Simulation summary

We ran GGA-PBEsol on a (110)-oriented surface of zinc metavanadate [Amm2, no. 38] (t_film = 3.7 Å) and found that its electron affinity is 5.01 eV.
We ran r2SCAN+D3(BJ)-ATM on a (001)-oriented surface of thenardite-type cadmium orthosilicate (t_film = 11.8 Å) and found that its electron affinity is 5.10 eV.
We ran mTASK on a (001)-oriented surface of CuBaAs [P2₁3, no. 198] (t_film = 6.6 Å) and found that its electron affinity is 0.65 eV.
We ran HISS on a (100)-oriented surface of PdBaO₃ [C2/m, no. 12] (t_film = 14.6 Å) and found that its electron affinity is 1.61 eV.
We ran HSE on a (010)-oriented surface of ZnBeTe₂ [Pmc2₁, no. 26] (t_film = 21.4 Å) and found that its electron affinity is 2.95 eV.
We ran r²SCAN on a (001)-oriented surface of celestine (strontium sulfate) (t_film = 3.4 Å) and found that its electron affinity is 1.75 eV.
When a (010)-oriented surface of fergusonite gadolinium niobate (t_film = 16.5 Å) is calculated with GGA-PBEsol, the electron affinity is 4.31 eV.
When the (11-20) surface of HgZn3Se4 [P3m1] (8.1 Å film) is calculated with GGA-PBEsol, the electron affinity is 4.14 eV.
We ran HSE on a (001)-oriented surface of CrAsTe [P2₁3, no. 198] (t_film = 12.5 Å) and found that its electron affinity is 4.53 eV.
When a (11-20) film of Ga4AlN2P3 (about 7 Å thick (on the ordered crystal's own axes), with As for the outermost P) is calculated with r²SCAN, the electron affinity is 4.07 eV.
When a (010)-oriented surface of ordered Si₀.₅Ge₀.₂₅Sn₀.₂₅ [Fmm2, no. 42] (4.8 Å layer with hydrogen surface passivation) is calculated with r²SCAN, the electron affinity is 3.77 eV.
When a (112̄0)-oriented surface of ordered Mg₀.₂Cd₀.₄Hg₀.₄Te [R3m, no. 160] (t_film = 6.9 Å) is calculated with HSE, the electron affinity is 3.67 eV.
When the (010) surface of MgLu2TiO6 [P21/c] (8.3 Å film) is calculated with r2SCAN+rVV10, the electron affinity is 2.79 eV.
When a (100)-oriented surface of Sn₄CdSe₅ [I4/m, no. 87] (t_film = 18.6 Å) is calculated with r²SCAN, the electron affinity is 3.69 eV.
When a sheet of GeBi2S4 [R-3m] (1 layer) is calculated with HSE, the electron affinity is 5.07 eV.
We ran BEEF-vdW on a (100)-oriented surface of MoFr₂OCl₅ [I4mm, no. 107] (t_film = 7.3 Å) and found that its electron affinity is 4.64 eV.